First-principles data

* LaBiSnS5 [P2/m]: r2SCAN+rVV10 formation enthalpy -1.12 eV per atom